DFT results

[transition-state theory on rev-vdW-DF2//r2SCAN+rVV10 (no better than guessing on published processes)] Co(0001) (clean) vs. a-SiO2 (4.1 OH nm⁻²), initial uptake of tricarbonyl(trimethylenemethane)ruthenium after the inhibitor aniline (100 Pa; a layer with a one-molecule gap in each cell wherever it stays), precursor pressure of 10 Pa (remark: this method missed its lab check on sticking probabilities; first steps on ideal surfaces, not a film's selectivity; one patch of a glass that a learned potential made; the reference surface relaxed to a lower form; the slab has a lower form; this approach missed its lab check on selectivity; uptake on Co(0001) is rough): log10 of the uptake rate ratio of Co(0001) to SiO2 at 150 °C = 8.7